{"formula": "RbNbCl₆", "sg": "R-3", "xc": "HSE", "remark": "doubtful", "direction-averaged hole mass mh (harmonic mean) [m₀]": 2.307}